Crystal & System & Theory & Remark & Result \\
\hline
glassy In$_2$O$_3$ & 72 In atoms, pristine, quenched model 4 & HSE06 on r²SCAN geometries & such values missed their lab check, which had only other elements; a learned potential made the glass & mean absolute C_Q(¹¹⁵In) (all sites) 200 MHz; mean absolute ¹¹⁵In C_Q of the 30 InO5 sites 213 MHz; mean absolute ¹¹⁵In C_Q of the 40 InO6 sites 194 MHz \\
amorphous InGaZnO4 of low density (5.53 g/cm³) & 24 In atoms, defect-free, quenched sample 8 & r²SCAN & such values missed their lab check, which had only other elements; a learned potential made the glass & mean absolute C_Q(¹¹⁵In) (all sites) 208 MHz; mean absolute ¹¹⁵In C_Q of the 13 InO5 sites 230 MHz; mean absolute ¹¹⁵In C_Q of the 10 InO6 sites 188 MHz \\
amorphous mixed oxide of indium, gallium and zinc in the atomic proportions 2:1:1 & 36 In atoms, pristine, quenched model 4 & HSE06 on r²SCAN geometries & such values missed their lab check, which had only other elements; a learned potential made the glass & mean absolute C_Q(¹¹⁵In) (all sites) 220 MHz; mean absolute ¹¹⁵In C_Q of the 16 InO5 sites 256 MHz; mean absolute ¹¹⁵In C_Q of the 20 InO6 sites 192 MHz \\
amorphous In-Zn-O with In:Zn = 5:1 & 60 In atoms, pristine, quenched model 1 & r²SCAN & such values missed their lab check, which had only other elements; a learned potential made the glass & mean absolute C_Q(¹¹⁵In) (all sites) 210 MHz; mean absolute ¹¹⁵In C_Q of the 3 InO4 sites 211 MHz; mean absolute ¹¹⁵In C_Q of the 19 InO5 sites 228 MHz; mean absolute ¹¹⁵In C_Q of the 38 InO6 sites 202 MHz \\
amorphous mixed oxide of indium, gallium and zinc in the atomic proportions 3:2:1 & 36 In atoms, pristine, quenched model 2 & r²SCAN with semicore states & such values missed their lab check, which had only other elements; a learned potential made the glass & mean absolute C_Q(¹¹⁵In) (all sites) 231 MHz; mean absolute ¹¹⁵In C_Q of the 16 InO5 sites 231 MHz; mean absolute ¹¹⁵In C_Q of the 18 InO6 sites 222 MHz \\
amorphous In-Ga-O with In:Ga = 1:5 & 12 In atoms, pristine, quenched model 1 & r²SCAN with semicore states & such values missed their lab check, which had only other elements; a learned potential made the glass & mean absolute C_Q(¹¹⁵In) (all sites) 262 MHz; mean absolute ¹¹⁵In C_Q of the 6 InO5 sites 284 MHz; mean absolute ¹¹⁵In C_Q of the 6 InO6 sites 240 MHz \\
amorphous In-Zn-O with In:Zn = 1:2 & 24 In atoms, pristine, quenched model 1 & LAK on r²SCAN geometries & such values missed their lab check, which had only other elements; a learned potential made the glass & mean absolute C_Q(¹¹⁵In) (all sites) 203 MHz; mean absolute ¹¹⁵In C_Q of the 13 InO5 sites 208 MHz; mean absolute ¹¹⁵In C_Q of the 11 InO6 sites 197 MHz \\
amorphous In-Ga-Zn oxide (In:Ga:Zn = 1:3:2) & 12 In atoms, defect-free, quenched sample 3 & LAK on r²SCAN geometries & such values missed their lab check, which had only other elements; a learned potential made the glass & mean absolute C_Q(¹¹⁵In) (all sites) 175 MHz; mean absolute ¹¹⁵In C_Q of the 6 InO5 sites 193 MHz; mean absolute ¹¹⁵In C_Q of the 6 InO6 sites 156 MHz \\